Simulation summary

[HSE06] tetragonal P42/nmc HfO2 co-doped with Nb on 3.12% of cation sites and N on 1.56% of anion sites, unstressed, disorder represented by a single Hf31NbO63N quasirandom cell (remark: not checked against measurements; the tetragonal cell is distorted, and is tetragonal only on average): calculated band gap (counting any defect levels) = 5.01 eV